Mo₂Hg₂O₇ (P1̄) (for T = 600 K) was studied in DFT (r2SCAN), where its heat-carrier mean free path (median) equals 3.5 nm, its median vg of heat-carrying phonons equals 2.1 km/s and its thermal-conductivity-weighted median phonon lifetime equals 2.5 ps.